## ordered Mg0.5Zn0.5O in P3m1, No. 156, m/n superlattice, m = 1, n = 1
GW (G0W0@PBE) results
calculated VBM–CBM gap: 3.30 eV
observed: Mg0.5Zn0.5O (alloy): band gap 4.5 eV (film, metastable solid solution)